Simulation summary

Within DD-RSH-CAM, a Mo-on-Al substitution (MoAl) in tetragonal Al₂SbAs (space group P-4m2) (an ordered alloy) is found to have a nearest-neighbor Mo-As distance (charge state +1) of 2.49 Å, an off-center displacement of Mo (charge state +1) of 0.12 Å, a nearest-neighbor Mo-As distance (charge state 0) of 2.53 Å, an off-center displacement of Mo (charge state 0) of 0.31 Å, a nearest-neighbor Mo-As distance (charge state -1) of 2.57 Å and an off-center displacement of Mo (charge state -1) of 0.22 Å.